MS-B86bl gives a (11-20) slab of MoW4Nb (space group P3m1) (9.0 Å film) a work function of 4.56 eV.